DFT results

At the PBEsol level, a Ti3Co2Cu(11-20) slab (P-3m1) (8.4 Å thick) shows a net spin moment of 0.00 Bohr magnetons per atom.
According to HISS, PdAuSn (I4mm) has an electronic DOS in a window of about ±0.4 eV centered on the Fermi energy of 0.280 states/eV per atom.